First-principles data

Formula	Symmetry	System	Method	Bader charge of Na in the lowest-energy configuration [e]	m_Na, lowest-energy state [Bohr magnetons]	ΔV_rel (ground state) [Å³]	Closest Na-Ag contact in the lowest-energy structure [Å]
cubic Ag	Fm3̄m, No. 225	Na diffusing by the vacancy mechanism, on Ag's site, paired with a vacancy of Ag	r2SCAN meta-GGA	0.78	0	-1.1	2.87